According to transition-state theory on r²SCAN+rVV10, the reaction [C2F3O2]* + Hf(NMe2)4 → NMe2* + [C2F3O2]Hf(NMe2)3* (Hf(NMe2)4 = tetrakis(dimethylamido)hafnium) at a full inhibitor layer of CF3COOH (bound by CF3COOH + OH* → C2O2F3* + H2O; 4.2 per nm²), less one molecule per cell, on amorphous HfO2 surface with an OH density of 6.7 nm⁻² (1.19 nm² cell, gas at 10 Pa) (remark: not checked against measurements; from a constrained structure, not a true saddle; in the adsorbed product the ligand only bridges to the surface; one patch of a glass that a learned potential made; the constraint may raise the top; the product can fall back, so it assumes a further step that takes 1 s; with estimated vibrations) has a log10 of the net rate per site in s⁻¹ at 150 °C, ignoring competing reactions of -14.9, a log10 of the net rate per site in s⁻¹ at 250 °C, ignoring competing reactions of -16.0 and a log10 of the net rate per site in s⁻¹ at 350 °C, ignoring competing reactions of -16.8. At the transition-state theory on rev-vdW-DF2//r²SCAN+rVV10 level, the reaction C6H6N* + H2O → aniline + OH* at a full inhibitor layer of aniline (bound by aniline → C6H6N* + ½ H2; 2.0 per nm²) on bare Co(0001) (1.47 nm² cell, gas at 10 Pa) (remark: r2SCAN+rVV10 missed its lab check on layers' densities and losses; an unconfirmed saddle; includes a rearrangement of the surface; the loss may only thin the layer; the reference surface isn't in its lowest form; the saddle covers only part of the step; the top comes before the co-reactant splits; with estimated vibrations) shows a log10 of the net rate per site in s⁻¹ at 150 °C, ignoring competing reactions of -1.2, a log10 of the net rate per site in s⁻¹ at 250 °C, ignoring competing reactions of 0.3, a log10 of the net rate per site in s⁻¹ at 350 °C, ignoring competing reactions of 1.4 and a log10 of the net rate per site in s⁻¹ at 450 °C, ignoring competing reactions of 2.1.